Calculated properties

compound & symmetry & case & functional & remark & result & measured \\
\hline
GeSi5C5Sn & P3m1 & - & PBEsol+D3(BJ) & - & calculated bandgap energy 0.00 eV & - \\
hexagonal Ag1 Al1 Y1 & P6$_{3}$/mmc & - & DFT (PBEsol) & without LO-TO splitting & highest-frequency Γ mode without LO–TO splitting 284 cm-1 & - \\
InGaO3 & R3c & +0.75% biaxial strain in the (0001) plane & PBE0 & - & calculated bandgap energy 4.03 eV & unstrained InGaO3 (β-Ga2O3 type, C2/m): band gap 3.3 eV (approximate) \\
CaCu2SiSe4 & I-42m & - & DFT (PBEsol) & doubtful & ε$_{∞}$ (isotropic average) 8.286; orientationally averaged refractive index in the long-wavelength limit 2.878 & - \\
trigonal Au2 Sr1 Te2 & P$\bar{3}$m1 & - & DFT-LDA & - & formation energy -0.65 eV atom⁻¹ & - \\
monoclinic Ba3 S1 Se3 Sr3 Te2 & Cm & - & DFT (PBEsol) & - & formation energy -1.96 eV atom⁻¹ & - \\
tetragonal In1 Sn3 & I4/mmm & - & WC & - & mean Fermi speed 12.24 10⁵ m/s & - \\
CuIn2AsTe2 & I-4m2 & - & PET-OMAD-S (machine-learned potential) & - & min. optical phonon freq. at Γ (imag. as negative) 41.82 cm-1; average lattice thermal conductivity at 300 K 7.656 W/m·K; basal-plane (⊥ c) lattice thermal conductivity at T = 300 K 8.404 W/m·K; c-axis κ$_{lat}$ at 300 K 6.161 W/m·K; average κ$_{L}$ at 300 K (isotopically pure) 7.727 W/m·K & - \\